According to r²SCAN, Sc3PtCu2 (P-3m1, trigonal) has a bulk modulus of 112 GPa.